Computed values

Formula & Space group & Case & Theory & Remark & Result & lab value \\
\hline
Hg7Cd4 & P-6m2 & - & r2SCAN+rVV10 & - & calculated band gap 0.00 eV & - \\
HgAg$_{2}$GeTe$_{2}$S$_{2}$ & C2, No. 5 & B$_{\mathrm{Ge}}$ & the study of a defect (r2SCAN+rVV10, against HSE06's band edges) & - & defect's formation energy in mid-gap, under the growth that favours it 0.94 eV & - \\
NASICON-type AgZr$_{2}$P$_{3}$O$_{12}$ & - & - & r2SCAN+rVV10 & - & formation energy -2.77 eV per atom & - \\
rock-salt EuO & - & - & r2SCAN+rVV10 & - & largest atomic moment 6.63 μB; magnetisation 2.57 T; size of the spin polarisation at Fermi level 83 %; lead of parallel spins over the best other order 42 meV per magnetic atom & ordered moment = 6.9 μB (rock salt, for Eu), saturation magnetisation = 2.36 T (extrapolated to 0 K) \\
Ni$_{7}$Co$_{2}$(0001) & P-31m, No. 162 & - & BEEF-vdW, on RPBE's structures & - & adsorption energy of H by BEEF-vdW -0.26 eV; adsorption energy of S by BEEF-vdW -1.66 eV; adsorption energy of H less that of S by BEEF-vdW 1.40 eV & - \\
La2Cu2Ge3 & Cmcm & - & r2SCAN meta-GGA & - & calculated band gap 0.00 eV & - \\
IrTa$_{8}$ & I4/mmm, No. 139 & - & r2SCAN meta-GGA & - & bulk modulus 222 GPa & - \\
Pd4Au3Zn & I4/mmm & (114) surface & RPBE & - & adsorption energy of H by RPBE -0.28 eV & - \\
ZnSrO$_{2}$ & Pnma, No. 62 & - & r2SCAN meta-GGA & - & formation energy -2.33 eV per atom & - \\
Ba$_{3}$GeCl$_{2}$ & C2/m, No. 12 & - & r2SCAN+rVV10 & - & shear modulus 15 GPa; Young's modulus 37 GPa & - \\
Zn8Se7S & F-43m & Li on Zn's site & a hydrogen-like model (on r2SCAN's band mass) & a hydrogen-like estimate & defect's acceptor level, above the valence-band top 0.12 eV; defect's deepest level, from the nearer band edge 0.12 eV & - \\
GaSiO$_{3}$(001) & P2$_{1}$, No. 4 & - & band alignment in G0W0 (on r2SCAN's bands) & - & ionisation energy by G0W0 at the most stable face 5.04 eV; electron affinity by G0W0 at the most stable face 2.77 eV & - \\
Ti$_{3}$Si$_{2}$(211) & P4/mbm, No. 127 & - & BEEF-vdW, on RPBE's structures & - & adsorption energy of H by BEEF-vdW -1.14 eV & - \\
MoCrO$_{4}$ & Cmmm, No. 65 & - & r2SCAN meta-GGA & - & formation energy -2.25 eV per atom & - \\
HfFe$_{3}$O$_{8}$ & Immm, No. 71 & - & r2SCAN meta-GGA & - & bulk modulus 163 GPa & - \\
SmRhBi & Pnma & - & r2SCAN+rVV10 & - & shear modulus 35 GPa; Young's modulus 96 GPa & - \\